Simulation summary

With r²SCAN, we obtain for Ta₅Mn₃ (P4/mmm) a closest Ta–Mn contact distance of 2.64 Å.